Calculated properties

| Formula | Symmetry | Theory | Small-sphere absorption in water over the 400–700 nm range [μm²/μm³] | Small-sphere absorption in water over the 700–1350 nm range [μm²/μm³] |
|---|---|---|---|---|
| SiTa$_{2}$V$_{3}$ | P6$_{3}$/mmc, No. 194 | DFT (r2SCAN) | 12 | 3.8 |